We ran rVV10 on Mg substituting for Mn in AlB2-type MnB2 in P6/mmm (1 in 8) (remark: doubtful: it includes the strain energy of another functional's geometry) and found that its substitution energy E_sub is 0.94 eV.